Computed values

## Ag6NbCl12 (R-3)
r2SCAN+rVV10 results
ρλ along the worst axis: 573 ×10⁻¹⁶ Ω m²

## AuNb2S4Sn (P-3m1)
DFT (r2SCAN) results
ρλ along the worst axis: 94.3 ×10⁻¹⁶ Ω m²

## PtRhSc2 (P4/mmm)
DFT (r2SCAN) results
ρλ along the worst axis: 11.9 ×10⁻¹⁶ Ω m²

## YCu2AgP2 (P-3m1)
DFT (r2SCAN) results
ρλ along the worst axis: 75.2 ×10⁻¹⁶ Ω m²